{"formula": "amorphous HfO2 with 6.7 OH per nm²", "case": "reaction Hf(NO3)4 → Hf(NO3)3* + NO3* at a full inhibitor layer of acetic acid (bound by AcOH + OH* → C2H3O2* + H2O; 6.7 per nm²), less one molecule per cell,, 1.19 nm² cell", "xc": "ωB97M-V//r²SCAN+rVV10", "remark": "not checked against measurements; one patch of a glass that a learned potential made", "reaction energy from the separated reactants to the adsorbed products [eV]": -1.00}
{"formula": "bare TiN(100)", "case": "reaction C2H5O* → C2H4O + H* at a full inhibitor layer of ethanol (bound by EtOH → C2H5O* + ½ H2; 6.7 per nm²), 1.78 nm² cell", "xc": "rev-vdW-DF2//r²SCAN+rVV10", "remark": "r2SCAN+rVV10 missed its lab check on layers' densities and losses; other bonds change too; the reference surface relaxed to a lower form", "reaction energy excluding product desorption [eV]": 1.43, "reaction energy including product desorption [eV]": 2.55, "desorption energy E_des of the gas-phase product [eV]": 1.12}
{"formula": "amorphous SiO2 after drying, with exposed, strained Si and a free OH coverage of 1.4 per nm²", "case": "reaction O-H* + Hf(MeCp)2Me(OMe) → O-Hf(MeCp)2Me* + MeOH (Hf(MeCp)2Me(OMe) = methoxo(methyl)bis(methylcyclopentadienyl)hafnium), surface cell area 1.45 nm²", "xc": "rev-vdW-DF2//r²SCAN+rVV10", "remark": "not checked against measurements; one patch of a glass that a learned potential made; the gaseous product is hardly bound there; the slab has a lower form", "reaction energy from the separated reactants to the adsorbed products [eV]": -0.79}